Calculations on neutral Si–Ge bond hydrolysis in Si(GeH3)(OH)2–GeH3 (SiGe cluster model) in water (associative reaction in pure water with 4 more waters included explicitly) with r2SCAN-D4/SMD//B3LYP-D4 (remark: this method missed its lab check) yield a free energy of the pre-reaction complex with respect to the isolated reactants at 25 °C of 8.0 kJ mol⁻¹, a ΔG_TS1 relative to the sum of the isolated reactants (Si–O bond making, T = 25 °C) of 54.6 kJ mol⁻¹, a Gibbs free energy of the first intermediate (adduct) relative to the separated reactants at 25 °C of 49.5 kJ mol⁻¹, a free-energy change from the separated reactants to the second transition state (Si–Ge bond scission accompanied by hydrogen transfer) at 25 °C of 57.3 kJ mol⁻¹, a relative Gibbs energy ΔG of INT2 (bond cleaved, incoming group bound to the central atom, 25 °C, separated reactants as zero) of 34.0 kJ mol⁻¹ and a Gibbs free energy of the product complex relative to the separated reactants at 25 °C of -77.6 kJ mol⁻¹.
Calculations on the cleavage of the Ge–H bond in the GeH2(SiH3)–H cluster model of SiGe by NH2O⁻ in aqueous solution (3 additional explicit water molecules, 1 M etchant, associative mechanism) with PBE0-D3(BJ)/SMD//B3LYP-D4 (remark: this method missed its lab check) yield a free energy of the pre-reaction complex with respect to the isolated reactants at 25 °C of 30.1 kJ mol⁻¹, a ΔG(INT) vs. separated reactants (adduct, 25 °C) of 80.7 kJ mol⁻¹, a free energy of the Ge–H cleavage/H-transfer transition state TS2 at 25 °C relative to the reactants at infinite separation of 119.2 kJ mol⁻¹ and a Gibbs free energy of the product complex relative to the separated reactants at 25 °C of 32.4 kJ mol⁻¹.
Calculations on F⁻-induced Ge–Si bond scission in the SiGe model cluster GeH2(SiH3)-SiH3 in water (1 M etchant, +6 explicit H2O, direct reaction, no adduct formed) with LC-ωPBE-D3(BJ)/SMD//B3LYP-D4 (remark: this method missed its lab check) yield a free energy of the pre-reaction complex with respect to the isolated reactants at 25 °C of 16.1 kJ mol⁻¹, a free energy of the first intermediate with respect to the isolated reactants, bond cleaved and a new group attached to the central atom, 25 °C of 177.1 kJ mol⁻¹, a relative Gibbs energy ΔG of INT2 (bond cleaved, incoming group bound to the central atom, 25 °C, separated reactants as zero) of 171.6 kJ mol⁻¹, a ΔG(separated reactants → H-transfer TS3) at 25 °C of 171.2 kJ mol⁻¹ and a Gibbs free energy of the product complex relative to the separated reactants at 25 °C of 48.7 kJ mol⁻¹.
Calculations on the aqueous cleavage of the Si-N bond of SiF3-N(CH3)SiH3 (a cluster model of SiCN) by HF (3 further explicit waters, etchant at 1 mol/L, associative path) with r2SCAN-D4/SMD//B3LYP-D4 (remark: this method missed its lab check) yield a free energy of the pre-reaction complex with respect to the isolated reactants at 25 °C of 29.0 kJ mol⁻¹, a relative Gibbs energy of TS1 (Si-F bond forming and H transfer, 25 °C, separated reactants taken as zero) of 31.2 kJ mol⁻¹, a Gibbs free energy of the first intermediate (adduct) relative to the separated reactants at 25 °C of 1.9 kJ mol⁻¹, a Gibbs energy ΔG of the 2nd intermediate (addition complex) relative to the infinitely separated reactants at 25 °C of -28.3 kJ mol⁻¹, a ΔG‡ for Si-O bond formation via TS3 measured from the separated reactants at 25 °C of -16.0 kJ mol⁻¹ and a relative Gibbs energy of intermediate 3 (adduct, 25 °C, separated reactants = 0) of -56.2 kJ mol⁻¹.
Calculations on oxidation of the Si-Si bond of cluster-model silicon, SiH3-SiH3, by Br2 in water (one-step oxidation, [etchant] = 1 M, 3 extra explicit H2O) with r2SCAN-D4/SMD//B3LYP-D4 (remark: this method missed its lab check) yield a free energy of the pre-reaction complex with respect to the isolated reactants at 25 °C of 35.2 kJ mol⁻¹, a Gibbs energy of the transition state relative to the separated reactants (Si-O forms, Si-Br forms, Si-Si breaks and Br-Br breaks, 25 °C) of 52.4 kJ/mol and a Gibbs free energy of the product complex relative to the separated reactants at 25 °C of -277.3 kJ mol⁻¹.
Calculations on the reaction in water of the OH⁻ anion with the silicon nitride model compound SiF3-NHSiH3 to break the Si–N bond (6 additional explicit water molecules, 1 M etchant, associative mechanism) with LC-ωPBE-D3(BJ)/SMD//B3LYP-D4 (remark: this method missed its lab check) yield a free energy of the pre-reaction complex with respect to the isolated reactants at 25 °C of 14.0 kJ mol⁻¹, a relative Gibbs energy of TS1 (Si-O bond forming and H transfer, 25 °C, separated reactants taken as zero) of 32.7 kJ mol⁻¹, a Gibbs free energy of the first intermediate (adduct) relative to the separated reactants at 25 °C of -73.5 kJ mol⁻¹, a Gibbs free energy of TS2 (Si–O bond formation) relative to the separated reactants at 25 °C of -21.4 kJ mol⁻¹, a Gibbs energy ΔG of the 2nd intermediate (addition complex) relative to the infinitely separated reactants at 25 °C of -29.8 kJ mol⁻¹ and a G(TS3, 2 H transfers) − ΣG(isolated reactants) at 25 °C of -20.1 kJ mol⁻¹.
With ωB97M-V/C-PCM//B3LYP-D4, we obtain for the aqueous oxidation of the Si-Si bond of Si(OH)3-SiH2BH3⁻ (a cluster model of boron-doped silicon) by H2O2 (one-step oxidation, [etchant] = 1 M, 3 extra explicit H2O) (remark: this method missed its lab check) a free energy of the pre-reaction complex with respect to the isolated reactants at 25 °C of 15.7 kJ mol⁻¹, a Gibbs energy of the transition state relative to the separated reactants (2 Si-O bonds form, Si-Si breaks, O-O breaks and 3 H transfers, 25 °C) of 130.2 kJ mol⁻¹ and a Gibbs free energy of the product complex relative to the separated reactants at 25 °C of -540.2 kJ mol⁻¹.
Calculations on the Si-O hydrolysis step in acidic wet etching of SiO2 (modeled by the SiF3-OSi(OH)3 cluster) with aqueous H3O⁺ (6 additional explicit water molecules, 1 M etchant, associative mechanism) with ωB97M-V/SMD//B3LYP-D4 (remark: this method missed its lab check; probably too high, as the hydronium must stay beside the bond) yield a free energy of the pre-reaction complex with respect to the isolated reactants at 25 °C of 19.8 kJ mol⁻¹, a Gibbs free energy of the first intermediate (adduct) relative to the separated reactants at 25 °C of 19.4 kJ mol⁻¹, a ΔG‡(TS2, H transfer) measured from the separated reactants at 25 °C of 45.1 kJ mol⁻¹, a Gibbs energy ΔG of the 2nd intermediate (addition complex) relative to the infinitely separated reactants at 25 °C of 40.7 kJ mol⁻¹, a Gibbs free energy of TS3 (Si-O bond cleavage) relative to the separated reactants at 25 °C of 43.2 kJ mol⁻¹ and a Gibbs free energy of the product complex relative to the separated reactants at 25 °C of 35.0 kJ mol⁻¹.
Calculations on F⁻-induced Si–O bond scission in the SiO2 model cluster Si(OSiH3)F2-OSiH3 in water (2 additional explicit water molecules, 1 M etchant, associative mechanism) with PBE0-D3(BJ)/SMD//B3LYP-D4 (remark: this method missed its lab check) yield a free energy of the pre-reaction complex with respect to the isolated reactants at 25 °C of 38.9 kJ mol⁻¹, a Gibbs free energy of the first intermediate (adduct) relative to the separated reactants at 25 °C of -17.1 kJ mol⁻¹, a Gibbs free energy of TS2 (Si–O bond formation) relative to the separated reactants at 25 °C of 14.9 kJ mol⁻¹, a Gibbs energy ΔG of the 2nd intermediate (addition complex) relative to the infinitely separated reactants at 25 °C of 13.4 kJ mol⁻¹, a G(TS3, 2 H transfers) − ΣG(isolated reactants) at 25 °C of 44.1 kJ mol⁻¹ and a relative Gibbs energy of intermediate 3 (adduct, 25 °C, separated reactants = 0) of 35.1 kJ mol⁻¹.
Calculations on H3PO4-driven scission of the Ge–O bond of Ge(GeH3)(OH)2–OGeH3, a cluster model of native germanium oxide, in aqueous solution (3 additional explicit water molecules, 1 M etchant, associative mechanism) with PBE0-D3(BJ)/SMD//B3LYP-D4 (remark: this method missed its lab check) yield a free energy of the pre-reaction complex with respect to the isolated reactants at 25 °C of -1.2 kJ mol⁻¹, a relative Gibbs energy of TS1 (Ge-O bond forming and H transfer, 25 °C, separated reactants taken as zero) of 44.6 kJ mol⁻¹, a ΔG(INT) vs. separated reactants (adduct, 25 °C) of 29.2 kJ mol⁻¹ and a Gibbs free energy of the product complex relative to the separated reactants at 25 °C of 10.3 kJ mol⁻¹.
Calculations on the reaction of the NH2O⁻ anion with GeH(SiH3)2–SiH3 (model compound for SiGe) that cleaves the Ge–Si linkage in water (1 M etchant, +3 explicit H2O, direct reaction, no adduct formed) with LC-ωPBE-D3(BJ)/SMD//B3LYP-D4 (remark: this method missed its lab check) yield a free energy of the pre-reaction complex with respect to the isolated reactants at 25 °C of 31.2 kJ mol⁻¹, an intermediate free energy referenced to the free reactants (bond broken, entering group bonded to the centre, 25 °C) of 131.9 kJ mol⁻¹, a relative Gibbs energy of TS2 (Ge-O formation and H transfer, 25 °C, separated reactants = 0) of 147.6 kJ mol⁻¹ and a Gibbs free energy of the product complex relative to the separated reactants at 25 °C of 50.0 kJ mol⁻¹.
With ωB97M-V/SMD//B3LYP-D4, we obtain for the aqueous cleavage of the Si-O bond of Si(OH)3-OGe(OH)3 (a cluster model of SiGe's oxide) by F⁻ with NH4⁺ (3 further explicit waters, etchant at 1 mol/L, its parts already together, associative path) (remark: this method missed its lab check) a free energy of the pre-reaction complex with respect to the isolated reactants at 25 °C of 2.2 kJ mol⁻¹, a ΔG_TS1 relative to the sum of the isolated reactants (Si–F bond making, T = 25 °C) of 31.3 kJ mol⁻¹, a ΔG(INT) vs. separated reactants (adduct, 25 °C) of 7.4 kJ mol⁻¹, a Gibbs energy at 25 °C of the second transition state, where the silicon–oxygen bond breaks, referenced to infinitely separated reactants of 41.6 kJ mol⁻¹ and a Gibbs free energy of the product complex relative to the separated reactants at 25 °C of 15.5 kJ mol⁻¹.
Calculations on the aqueous oxidation of the Si-Ge bond of SiH2-Ge on an edge of a ten-atom cage cut from silicon and capped with H, as on a (100) face, with Si elsewhere (a cluster model of SiGe) by HO2⁻ (extra explicit H2O: 3, etchant: 1 mol/L, reaction type: multistep oxidation) with PBE0-D3(BJ)/SMD//B3LYP-D4 (remark: this method missed its lab check) yield a free energy of the pre-reaction complex with respect to the isolated reactants at 25 °C of 18.9 kJ mol⁻¹, a ΔG_TS1 relative to the sum of the isolated reactants (Si–O bond making, T = 25 °C) of 47.0 kJ mol⁻¹, a ΔG(INT) vs. separated reactants (adduct, 25 °C) of 10.5 kJ mol⁻¹, a Gibbs energy at 25 °C of the 2nd TS (forming bond Ge–O, breaking bonds Si–Ge and O–O) minus that of the separated reactants of 42.1 kJ mol⁻¹ and a Gibbs free energy of the product complex relative to the separated reactants at 25 °C of -365.7 kJ mol⁻¹.
With ωB97M-V/SMD//B3LYP-D4, we obtain for H3PO4-assisted hydrolysis of the Si–Ge bond in the SiGe cluster model Si(GeH3)2(OH)-GeH3 in aqueous solution (1 M etchant, +3 explicit H2O, direct reaction, no adduct formed) (remark: this method missed its lab check) a free energy of the pre-reaction complex with respect to the isolated reactants at 25 °C of 10.2 kJ mol⁻¹, a free energy of TS1 with respect to the isolated reactants at 25 °C (Si–O bond forming, Si–Ge bond breaking, hydrogen transfer) of 96.5 kJ mol⁻¹, an intermediate free energy referenced to the free reactants (bond broken, entering group bonded to the centre, 25 °C) of 82.3 kJ mol⁻¹, a free energy of the second transition state (2 hydrogen transfers) with respect to the isolated reactants at 25 °C of 84.6 kJ mol⁻¹ and a Gibbs free energy of the product complex relative to the separated reactants at 25 °C of -51.0 kJ mol⁻¹.
Calculations on SiH2(SiH3)-H + HF2⁻ + NH4⁺ (aq), Si-H bond cleavage (Si cluster) (3 additional explicit water molecules, 1 M preassociated etchant, associative pathway) with r2SCAN-D4/SMD//B3LYP-D4 (remark: this method missed its lab check) yield a free energy of the pre-reaction complex with respect to the isolated reactants at 25 °C of 32.4 kJ mol⁻¹, a relative Gibbs energy of TS1 (Si-F bond forming and H transfer, 25 °C, separated reactants taken as zero) of 69.7 kJ mol⁻¹, a ΔG(INT) vs. separated reactants (adduct, 25 °C) of 65.8 kJ mol⁻¹, a free energy of the Si–H cleavage/H-transfer transition state TS2 at 25 °C relative to the reactants at infinite separation of 65.8 kJ mol⁻¹ and a Gibbs free energy of the product complex relative to the separated reactants at 25 °C of -46.7 kJ mol⁻¹.
With ωB97M-V/SMD//B3LYP-D4, we obtain for the aqueous cleavage of the Si-N bond of Si(CH2SiH3)(OH)2-NHSiH3 (a cluster model of SiCN) by water (helped by NH3) (3 further explicit waters, etchant at 1 mol/L, associative path) (remark: this method missed its lab check) a free energy of the pre-reaction complex with respect to the isolated reactants at 25 °C of 22.8 kJ mol⁻¹, a relative Gibbs energy of TS1 (Si-O bond forming and H transfer, 25 °C, separated reactants taken as zero) of 66.6 kJ mol⁻¹, a Gibbs free energy of the first intermediate (adduct) relative to the separated reactants at 25 °C of 61.1 kJ mol⁻¹, a ΔG‡(TS2, H transfer) measured from the separated reactants at 25 °C of 76.3 kJ mol⁻¹, a Gibbs energy ΔG of the 2nd intermediate (addition complex) relative to the infinitely separated reactants at 25 °C of 35.8 kJ mol⁻¹ and a Gibbs free energy of the product complex relative to the separated reactants at 25 °C of -14.3 kJ mol⁻¹.
With PBE0-D3(BJ)/SMD//B3LYP-D4, we obtain for the aqueous cleavage of the Al-N bond of Al(OH)2(H2O)-NHAl(OH)2(H2O) (a cluster model of AlN) by two HF (3 further explicit waters, etchant at 1 mol/L, its parts already together, a path on which the metal first binds the new group) (remark: this method missed its lab check; includes the metal's uptake of water; the metal may hold too few waters; forms with a further bridge, which can be much lower, were left out) a free energy of the pre-reaction complex with respect to the isolated reactants at 25 °C of -34.0 kJ mol⁻¹, a ΔG_TS1 relative to the sum of the isolated reactants (Al–F bond making, T = 25 °C) of -12.0 kJ mol⁻¹, a free-energy difference at 25 °C (first intermediate, with the bond intact and a non-water entering group attached to the metal, minus separated reactants) of -68.3 kJ mol⁻¹ and a Gibbs free energy of TS2 (Al–F bond formation) relative to the separated reactants at 25 °C of -29.5 kJ mol⁻¹.
With PBE0-D3(BJ)/SMD//B3LYP-D4, we obtain for pure-water hydrolysis of Si-O in Si(CH2NH2)(OH)2-OSiH3, a cluster model of a low-κ film or a silane monolayer (associative reaction in pure water with 3 more waters included explicitly) (remark: this method missed its lab check) a free energy of the pre-reaction complex with respect to the isolated reactants at 25 °C of -9.4 kJ mol⁻¹, a relative Gibbs energy of TS1 (Si-O bond forming and H transfer, 25 °C, separated reactants taken as zero) of 44.4 kJ mol⁻¹, a ΔG(INT) vs. separated reactants (adduct, 25 °C) of 11.0 kJ mol⁻¹, a Gibbs energy at 25 °C of the second transition state, where the silicon–oxygen bond breaks, referenced to infinitely separated reactants of 34.7 kJ mol⁻¹ and a Gibbs free energy of the product complex relative to the separated reactants at 25 °C of -9.3 kJ mol⁻¹.
Calculations on the reaction of the HF2⁻ anion with Ti(OH)3–OTi(OH)3 (model compound for TiO2) that cleaves the Ti–O linkage in water (explicit solvation by 2 further H2O, 1 mol dm⁻³ etchant, mechanism in which the metal first coordinates the new ligand) with ωB97M-V/C-PCM//B3LYP-D4 (remark: this method missed its lab check; includes the metal's uptake of water; the metal may hold too few waters; forms with a further bridge, which can be much lower, were left out) yield a free energy of the pre-reaction complex with respect to the isolated reactants at 25 °C of -3.9 kJ mol⁻¹, a relative Gibbs energy of TS1 (Ti-F bond forming and H transfer, 25 °C, separated reactants taken as zero) of 1.1 kJ mol⁻¹, a free-energy difference at 25 °C (first intermediate, with the bond intact and a non-water entering group attached to the metal, minus separated reactants) of -36.2 kJ mol⁻¹, a Gibbs free energy of TS2 (Ti–F bond formation) relative to the separated reactants at 25 °C of -11.1 kJ mol⁻¹, a relative free energy of the bond-intact second intermediate bearing a new non-aqua ligand on the metal (25 °C, sum of isolated reactants set to zero) of -58.7 kJ mol⁻¹ and a Gibbs free energy of TS3 (Ti-O bond cleavage) relative to the separated reactants at 25 °C of -13.4 kJ mol⁻¹.
Calculations on NH3-assisted hydrolysis of the Ge–Si bond in the SiGe cluster model GeH3-SiH3 in aqueous solution (1 M etchant, +3 explicit H2O, direct reaction, no adduct formed) with ωB97M-V/C-PCM//B3LYP-D4 (remark: this method missed its lab check) yield a free energy of the pre-reaction complex with respect to the isolated reactants at 25 °C of 39.8 kJ mol⁻¹, an intermediate free energy referenced to the free reactants (bond broken, entering group bonded to the centre, 25 °C) of 143.2 kJ mol⁻¹, a ΔG‡(TS2, H transfer) measured from the separated reactants at 25 °C of 150.8 kJ mol⁻¹ and a Gibbs free energy of the product complex relative to the separated reactants at 25 °C of 32.2 kJ mol⁻¹.
Calculations on the aqueous cleavage of the Ge-Ge bond of GeH-Ge at a corner of a ten-atom cage cut from germanium and capped with H, as on a (111) face (a cluster model of germanium) by HF (extra explicit H2O: 3, etchant: 1 mol/L, mechanism: dissociative) with r2SCAN-D4/SMD//B3LYP-D4 (remark: this method missed its lab check) yield a free energy of the pre-reaction complex with respect to the isolated reactants at 25 °C of 25.5 kJ mol⁻¹, a Gibbs energy of the first transition state relative to the separated reactants (Ge-Ge breaks and H transfer, 25 °C) of 169.1 kJ/mol, a ΔG of INT relative to isolated reactants at 25 °C (bond broken, vacated site empty) of 155.1 kJ mol⁻¹, a Gibbs free energy of TS2 (Ge–F bond formation) relative to the separated reactants at 25 °C of 164.5 kJ mol⁻¹ and a Gibbs free energy of the product complex relative to the separated reactants at 25 °C of 53.6 kJ mol⁻¹.
With ωB97M-V/C-PCM//B3LYP-D4, we obtain for aqueous-phase rupture of the Si–Ge linkage in Si(GeH3)3-GeH3, a cluster mimicking SiGe, by OH⁻ in the presence of N(CH3)4⁺ (3 additional explicit water molecules, 1 M preassociated etchant, associative pathway) (remark: this method missed its lab check) a free energy of the pre-reaction complex with respect to the isolated reactants at 25 °C of 45.1 kJ mol⁻¹, a ΔG_TS1 relative to the sum of the isolated reactants (Si–O bond making, T = 25 °C) of 38.4 kJ mol⁻¹, a Gibbs free energy of the first intermediate (adduct) relative to the separated reactants at 25 °C of 21.7 kJ mol⁻¹, a relative Gibbs energy ΔG of INT2 (bond cleaved, incoming group bound to the central atom, 25 °C, separated reactants as zero) of 13.2 kJ mol⁻¹, a ΔG(separated reactants → H-transfer TS3) at 25 °C of 20.4 kJ mol⁻¹ and a Gibbs free energy of the product complex relative to the separated reactants at 25 °C of -51.9 kJ mol⁻¹.
With PBE0-D3(BJ)/SMD//B3LYP-D4, we obtain for the aqueous Si-Si bond oxidation reaction Si(SiH3)(OH)2-SiH3 + Br2 (cluster model of silicon) (one-step oxidation, [etchant] = 1 M, 3 extra explicit H2O) (remark: this method missed its lab check) a free energy of the pre-reaction complex with respect to the isolated reactants at 25 °C of 17.9 kJ mol⁻¹, a GTS − G_reactants (separated reactants) for making 2 Si-Br bonds and breaking Si-Si and Br-Br, at 25 °C of 44.6 kJ mol⁻¹ and a Gibbs free energy of the product complex relative to the separated reactants at 25 °C of -321.4 kJ mol⁻¹.
Calculations on Si–Ge bond cleavage in SiH2(GeH3)-GeH3 (a cluster model of SiGe) by HF in aqueous solution (no additional explicit waters, 1 M etchant, direct pathway without adduct formation) with LC-ωPBE-D3(BJ)/SMD//B3LYP-D4 (remark: this method missed its lab check) yield a free energy of the pre-reaction complex with respect to the isolated reactants at 25 °C of 21.9 kJ mol⁻¹, an activation free energy with respect to the isolated reactants at 25 °C (Si–Ge scission with Si–F formation and H transfer) of 190.0 kJ mol⁻¹ and a Gibbs free energy of the product complex relative to the separated reactants at 25 °C of -63.7 kJ mol⁻¹.
Calculations on the aqueous cleavage of the Si-O bond of Si(OSiH3)2(OH)-OH (a cluster model of SiO2) by water (helped by H3PO4) (3 further explicit waters, etchant at 1 mol/L, associative path) with PBE0-D3(BJ)/SMD//B3LYP-D4 (remark: this method missed its lab check) yield a free energy of the pre-reaction complex with respect to the isolated reactants at 25 °C of 4.3 kJ mol⁻¹, a ΔG_TS1 relative to the sum of the isolated reactants (Si–O bond making, T = 25 °C) of 71.0 kJ mol⁻¹, a ΔG(INT) vs. separated reactants (adduct, 25 °C) of 68.9 kJ mol⁻¹, a relative Gibbs energy of TS2 at 25 °C (Si-O cleavage and 2 H transfers, separated reactants set to zero) of 77.3 kJ mol⁻¹ and a Gibbs free energy of the product complex relative to the separated reactants at 25 °C of 20.5 kJ mol⁻¹.
Calculations on the aqueous cleavage of the Sn-O bond of Sn(CH3)(OH)2-OSn(OH)2CH3 (a cluster model of a tin-oxo resist) by oxalic acid (3 further explicit waters, etchant at 1 mol/L, a path on which the metal first binds the new group) with PBE0-D3(BJ)/SMD//B3LYP-D4 (remark: this method missed its lab check; includes the metal's uptake of water; the metal may hold too few waters; forms with a further bridge, which can be much lower, were left out) yield a free energy of the pre-reaction complex with respect to the isolated reactants at 25 °C of -35.3 kJ mol⁻¹, a ΔG_TS1 relative to the sum of the isolated reactants (Sn–O bond making, T = 25 °C) of -2.3 kJ mol⁻¹, a free-energy difference at 25 °C (first intermediate, with the bond intact and a non-water entering group attached to the metal, minus separated reactants) of -32.7 kJ mol⁻¹, a relative free energy of the bond-intact second intermediate bearing a new non-aqua ligand on the metal (25 °C, sum of isolated reactants set to zero) of -74.5 kJ mol⁻¹, a Gibbs free energy of TS3 (Sn-O bond cleavage) relative to the separated reactants at 25 °C of -45.4 kJ mol⁻¹ and a Gibbs free energy of the product complex relative to the separated reactants at 25 °C of -62.4 kJ mol⁻¹.
Calculations on the reaction in water of the HF2⁻ anion with the silicon nitride model compound Si(NH2)3-NH2 to break the Si–N bond (2 additional explicit water molecules, 1 M etchant, associative mechanism) with ωB97M-V/C-PCM//B3LYP-D4 (remark: this method missed its lab check) yield a free energy of the pre-reaction complex with respect to the isolated reactants at 25 °C of 39.7 kJ mol⁻¹, a ΔG_TS1 relative to the sum of the isolated reactants (Si–F bond making, T = 25 °C) of 54.6 kJ mol⁻¹, a Gibbs free energy of the first intermediate (adduct) relative to the separated reactants at 25 °C of -9.8 kJ mol⁻¹, a Gibbs energy ΔG of the 2nd intermediate (addition complex) relative to the infinitely separated reactants at 25 °C of -8.4 kJ mol⁻¹, a Gibbs energy at 25 °C of the second transition state, where the silicon–nitrogen bond breaks, referenced to infinitely separated reactants of 17.2 kJ mol⁻¹ and a Gibbs free energy of the product complex relative to the separated reactants at 25 °C of -52.5 kJ mol⁻¹.
Calculations on neutral Ge–O bond hydrolysis in GeH(SiH3)2–OH (SiGe cluster model) in water (associative reaction in pure water with 3 more waters included explicitly) with ωB97M-V/SMD//B3LYP-D4 (remark: this method missed its lab check) yield a free energy of the pre-reaction complex with respect to the isolated reactants at 25 °C of 15.5 kJ mol⁻¹, a ΔG(INT) vs. separated reactants (adduct, 25 °C) of 103.4 kJ mol⁻¹ and a Gibbs free energy of the product complex relative to the separated reactants at 25 °C of 17.8 kJ mol⁻¹.
With r2SCAN-D4/SMD//B3LYP-D4, we obtain for H2F3⁻-induced rupture of the Si–O linkage of Si(OH)2F-OH in aqueous medium (3 additional explicit water molecules, 1 M etchant, associative mechanism) (remark: this method missed its lab check) a free energy of the pre-reaction complex with respect to the isolated reactants at 25 °C of -11.3 kJ mol⁻¹, a ΔG_TS1 relative to the sum of the isolated reactants (Si–F bond making, T = 25 °C) of 23.8 kJ mol⁻¹, a Gibbs free energy of the first intermediate (adduct) relative to the separated reactants at 25 °C of -7.8 kJ mol⁻¹, a free energy of the second transition state (3 hydrogen transfers) with respect to the isolated reactants at 25 °C of 4.5 kJ mol⁻¹, a Gibbs energy ΔG of the 2nd intermediate (addition complex) relative to the infinitely separated reactants at 25 °C of 1.2 kJ mol⁻¹ and a Gibbs free energy of TS3 (Si-O bond cleavage) relative to the separated reactants at 25 °C of 11.3 kJ mol⁻¹.
Calculations on aqueous HF-assisted peracetic acid oxidation of the Ge-H bond of GeH2(SiH3)-H, a cluster model for SiGe (3 extra waters included explicitly, relative to the preassociated etchant at 1 M, single-step oxidation path) with LC-ωPBE-D3(BJ)/SMD//B3LYP-D4 (remark: this method missed its lab check) yield a free energy of the pre-reaction complex with respect to the isolated reactants at 25 °C of 24.1 kJ mol⁻¹, a transition-state free energy relative to infinitely separated reactants at 25 °C (Ge–O and H–O bonds form as Ge–H and O–O bonds break) of 148.2 kJ mol⁻¹ and a Gibbs free energy of the product complex relative to the separated reactants at 25 °C of -346.4 kJ mol⁻¹.
With PBE0-D3(BJ)/SMD//B3LYP-D4, we obtain for the aqueous cleavage of the Si-N bond of Si(NH2)3-NH2 (a cluster model of silicon nitride) by H3PO4 (6 further explicit waters, etchant at 1 mol/L, associative path) (remark: this method missed its lab check) a free energy of the pre-reaction complex with respect to the isolated reactants at 25 °C of -27.8 kJ mol⁻¹, a relative Gibbs energy of TS1 (Si-O bond forming and H transfer, 25 °C, separated reactants taken as zero) of -1.7 kJ mol⁻¹, a ΔG(INT) vs. separated reactants (adduct, 25 °C) of -89.0 kJ mol⁻¹, a Gibbs energy at 25 °C of the second transition state, where the silicon–nitrogen bond breaks, referenced to infinitely separated reactants of -42.2 kJ mol⁻¹ and a Gibbs free energy of the product complex relative to the separated reactants at 25 °C of -106.0 kJ mol⁻¹.
Calculations on Si–O bond rupture in Si(OH)3-OH on reaction with H3PO4 in aqueous medium (6 additional explicit water molecules, 1 M etchant, associative mechanism) with r2SCAN-D4/SMD//B3LYP-D4 (remark: this method missed its lab check) yield a free energy of the pre-reaction complex with respect to the isolated reactants at 25 °C of 13.3 kJ mol⁻¹, a ΔG_TS1 relative to the sum of the isolated reactants (Si–O bond making, T = 25 °C) of 58.9 kJ mol⁻¹, a Gibbs free energy of the first intermediate (adduct) relative to the separated reactants at 25 °C of 49.1 kJ mol⁻¹, a ΔG‡(TS2, H transfer) measured from the separated reactants at 25 °C of 53.6 kJ mol⁻¹, a Gibbs energy ΔG of the 2nd intermediate (addition complex) relative to the infinitely separated reactants at 25 °C of 50.0 kJ mol⁻¹ and a Gibbs free energy of TS3 (Si-O bond cleavage) relative to the separated reactants at 25 °C of 58.3 kJ mol⁻¹.